A surface Co atom (bonded to 9 Co, and to Si and Br of the adsorbate; 0.2 Å above the adsorbate-free surface's top heavy atom) beside reacted SiBr4 (split into BrSi (on Co) and 3 × Br (on Co)) on clean Co(0001) surface (coverage 1.19 per nm²) was studied in r2SCAN+rVV10 (remark: other products may be lower), where its minimum bond distance r$_{min}$(Co–Co) equals 2.44 Å, its longest Co–Co bond length equals 2.58 Å, its cobalt–silicon bond distance to the adsorbate equals 2.49 Å and its cobalt–bromine bond distance to the adsorbate equals 2.52 Å.